the reaction cyclo[C(CC)CCC(CH2)CHCH]* + O* → cyclo[C(CC)CCC(CH)CHCH]* + OH* on Ru(10-15) by rev-vdW-DF2 -> C-H separation at the saddle point for the dissociating bond 1.45 Å, TS H···O distance (bond formation) 1.20 Å, magnitude of the TS imaginary frequency with the slab atoms held fixed 1408 cm^-1, net Bader charge of the adsorbate at the transition state -2.37 e, ZPE correction to E_a,fwd -0.17 eV